| crystal | symmetry | method | result |
|---|---|---|---|
| C14 ScFe2 | P63/mmc | revPBE+D3 | spin moment at the Sc site 0.35 μ_B; spin moment at the Fe site 1.61 μ_B |
| cubic Laves phase ScCo2 | - | HSE06+D3 | spin moment at the Sc site 0.41 μ_B; spin moment at the Co site 1.89 μ_B |